Calculated properties

Crystal	Space group	System	Functional	Remark	Result
4H-silicon carbide	-	Fe substituting for C (FeC), 4H structure, k-site C replaced by Fe, charge-neutral, relaxed to an off-site interstitial-plus-vacancy-type configuration, average over all directions	r2SCAN + T-matrix and Boltzmann transport	this method missed its lab check	lattice thermal conductivity at room temperature for a defect concentration of 1 × 10¹⁷ cm⁻³ 426 W/m·K; lattice thermal conductivity at room temperature for a defect concentration of 1 × 10¹⁸ cm⁻³ 402 W/m·K; kL (300 K, defect conc. 1e19 cm⁻³) 302 W/m·K; lattice contribution to the thermal conductivity at room temperature with 1 × 10²⁰ defects per cm³ 151 W/m·K
wurtzite AlN alloyed with Mg and Si at 16.7% and 16.7% of the cation sites, respectively	-	(0001) film, biaxial strain ε = -2%, one quasi-random cation arrangement in an Al₃₂Mg₈Si₈N₄₈ cell	LDA	not checked against measurements	longitudinal wave velocity along the c axis at constant electric displacement 11.02 km/s
methylated amorphous SiO2 (a model of SiOCH), with 2.8 Si-CH3 and 1.4 OH per nm², carrying the product of O-H* + Ru(PhEt)(Et-chd) → O-Ru(PhEt)(Et-chd·H)*	-	reaction Ru(PhEt)(Et-chd·H)* + H2 → Ru(Et-chd·H)(H2)* + PhEt (with further changes of bonds), lateral cell area: 1.45 nm²	r2SCAN+rVV10	not checked against measurements; a lower path may exist; a structure isn't fully relaxed; an unconfirmed saddle; one patch of a glass that a learned potential made; the saddle may be that of another motion; the slab may have a lower form	surface reaction barrier starting from the adsorbed state 1.20 eV; apparent barrier (transition state vs. separated reactants) 1.15 eV
CaAl₂	No. 227	Ca vacancy (VCa)	r²SCAN	not checked against measurements	ΔVm 6.8 Å3; attempt frequency from Vineyard theory 2.4 THz; imaginary mode frequency at the transition state (absolute value) 2.5 THz
Mg-Ti co-doped h-BN-like AlN (25% Mg, 25% Ti of cation sites), constrained to be planar	-	σ = 0, single SQS configuration, Al₂₄Mg₁₂Ti₁₂N₄₈	GGA-PBEsol	not checked against measurements	energy referenced to the wurtzite polymorph -10.4 meV per formula unit
single gold atom adsorbed on a suspended GaTe monolayer	-	-	r2SCAN+rVV10+SOC	the same atoms are lower as another defect; such values missed their lab check	donor level (+1/0) above Ev 0.45 eV; donor ionization energy (+1/0) 1.26 eV; (+1/0) charge transition level relative to the vacuum level -4.96 eV; acceptor ionization energy (0/-1) 1.67 eV; acceptor level (0/-1) below Ec 0.04 eV; (0/-1) charge transition level relative to the vacuum level -3.74 eV
reaction Ti(NH2)CpCl* → TiCp(NH)Cl* + H* on N/Ti-terminated TiN(100)	-	-	optB88-vdW//rev-vdW-DF2	this method puts whole depositions too far uphill	ΔE_rxn (species adsorbed separately) 0.42 eV
interstitial Sc in amorphous Al₂O₃	-	averaged over the lowest-energy site in each cell	r2SCAN+rVV10 on r2SCAN geometries	not checked against measurements; a learned potential made the glass; an electronic state is unsure; charge or spin leaves the guest in some cells	triple donor level (+3/+2) above Ev 3.26 eV
the 180° domain wall on (31-40) in wurtzite CuI	-	an IDB* with a kink every 3½ cells, whose step moves those kinks, at -3% biaxial strain across the polar axis	r²SCAN	not checked against measurements; a lower form on the path isn't counted	domain-wall energy -2.6 mJ/m²; energy barrier for domain-wall motion by one step, per unit area 43.4 mJ/m²
amorphous In-Ga-Zn oxide (In:Ga:Zn = 2:1:1)	-	O atom (bonded to 2 In and 2 Zn; 3.22 Å from the defect) at interstitial H (charge -1; as H on metal; nearest metals In at 1.8 Å, In at 2.3 Å, Zn at 2.4 Å, Zn at 3.0 Å and Zn at 3.1 Å)	r²SCAN	such values missed their lab check; a learned potential made the glass; usually not the lowest form at this charge; the sign means little, as η is near 1	electric quadrupole coupling constant C_Q of the O-17 nucleus -1.67 MHz; quadrupole asymmetry parameter η 0.92
bare Cu(111)	-	band of the symmetric Hf-Cl stretch of Cl bonded to Hf (one mode per cell) at the reacting site after the step HfCl4 → HfCl3* + Cl*, 0.9 nm² cell	r2SCAN+rVV10	not checked against measurements; the product may have lower forms	IR band intensity per simulation cell (electric field along the surface normal) 11 km/mol
As DB [one Al, one Ga, one In back-bonded] near the Al₂O₃/As-terminated In₀.₅Ga₀.₅As(001) interface	-	1.0 Å into the In0.5Ga0.5As from interface 2, the lower As-terminated (001) face of In0.5Ga0.5As against Al2O3, total charge 0, reaction: As• + H2 → As-H + H	r2SCAN + harmonic transition-state theory	one path at one site in one model; the released atom ends up bonded, not free; only H's modes are counted, with one too many at the saddle; no tunnelling; not checked against measurements	forward kinetic isotope effect, kH/kD, at 125 °C 2.7; forward kinetic isotope effect, kH/kD, at 400 °C 1.8